Calculated properties

1. Ru [P6$_3$/mmc], Cr_Ru at the (10$\bar{1}$1) CTB: DFT (r2SCAN) (remark: not checked against measurements) segregation energy (on the tighter site in the fault plane, negative if bound) -0.216 eV
2. SiC [F$\bar{4}$3m], interstitial Li at the (110) antiphase boundary, laterally displaced from the ideal structure, net charge +1 e (e > 0): HSE06 on r2SCAN geometries (remark: not checked against measurements) segregation energy (on the lowest site in the fault, negative if bound) 0.390 eV, segregation energy (on the lowest site near the fault, negative if bound) -0.035 eV